hexagonal HfB₂, (112̄0) facet; r2SCAN; work function Φ: 4.37 eV; vs expt.: HfB2 (P6/mmm): work function = 3.6 eV (298 K)
Ba₂LuGaSnO₃ in P4/nmm, (203) facet; r2SCAN; work function Φ: 2.10 eV
NaY2S3 in P-3m1, (01-13) surface; PBEsol; work function Φ: 2.72 eV
Er₂RhSi₃ in P6₃/mmc, (101̄1) facet; r2SCAN; work function Φ: 3.88 eV
Mn5Si3-type Y₅Si₃, (101̄2) facet; r2SCAN; work function Φ: 3.39 eV; vs expt.: Y5Si3 (P63/mcm): work function = 3.5 eV
Li₂Mg₃Ni in P3̄m1, (101̄2) facet, without spin polarization; r2SCAN; work function Φ: 3.03 eV
Nb₄WReB₄ in P4/m, (121) facet; r2SCAN; work function Φ: 4.27 eV
CuAl2-type Cr₂B, (111) facet, without spin polarization; r2SCAN; work function Φ: 4.40 eV; vs expt.: Cr2B (phase not stated): work function = 2.58 eV (298 K)
Pt3Pb3Bi4 in P4/m, (113) surface; r2SCAN; work function Φ: 4.05 eV
Ti₆Ge₅ in Ibam, (100) facet; r2SCAN; work function Φ: 4.45 eV
NiIr₃Si₂ in P4̄m2, (111) facet, without spin polarization; r2SCAN; work function Φ: 5.19 eV
CaGe4 in P-3m1, (0001) surface; r2SCAN; work function Φ: 4.91 eV